First-principles data

We ran HSE06 on an O vacancy (charge +1; the missing O was bonded to 4 In; nearest metals In at 1.9 Å, In at 2.1 Å, In at 2.3 Å, In at 2.8 Å and Zn at 3.8 Å) in a-In–Ga–Zn–O with cation ratio In:Ga:Zn = 3:1:1 (remark: not checked against measurements; a learned potential made the glass; the structure isn't a minimum in HSE06) and found that its energy relative to the mean of the two neighbouring charge states (positive if this form is never stable) is 0.86 eV.
We ran HSE06 (partly with r2SCAN force constants) + T-matrix and Boltzmann transport on W on In's site in ZnInGaO4 (R3m) (ordered model, charge +3, no free-carrier scattering, 1e20 defects/cm³) (remark: the same calculation in r2SCAN missed its lab check on dopants that give free carriers; the defect's scattering is probably a little low; the change in the bonds probably reaches beyond the atoms calculated; the real, disordered material conducts heat much less well) and found that its mean phonon-defect scattering rate (0.5 THz) is 0.15 ns⁻¹, its mean phonon-defect scattering rate (1 THz) is 2.5 ns⁻¹, its mean phonon-defect scattering rate (1.5 THz) is 120 ns⁻¹, its mean phonon-defect scattering rate (2 THz) is 180 ns⁻¹, its mean phonon-defect scattering rate (3 THz) is 93 ns⁻¹ and its mean phonon-defect scattering rate (4 THz) is 140 ns⁻¹.